DFT results

Calculations on AgGaO4Sn [I-4] (in the AgScSnO4 lattice) with DD-RSH-CAM+SOC yield a theoretical smallest direct gap of 4.251 eV.
Calculations on N2SiZn [I-42d] with DFT-HSE06 yield a theoretical smallest direct gap of 4.784 eV.